Computed values

Formula	Space group	Case	Functional	Distance from Ru to its nearest atom (in the bulk, charge 0) [Å]	Löwdin charge of Ru (in the bulk, charge 0) [e]	Hirshfeld moment of Ru (in the bulk, charge 0) [μB]	Relaxation volume (in the bulk, charge 0) [Å³]
Si	Fd-3m, cubic	interstitial ruthenium atom at a 30° Shockley partial dislocation, Burgers vector 1/6⟨112⟩, line along ⟨110⟩, glide plane (111), core structure: glide set, with its core atoms paired along the line, one defect per 15.4 Å of line	DFT (r2SCAN)	2.44	0.22	0.96	2.2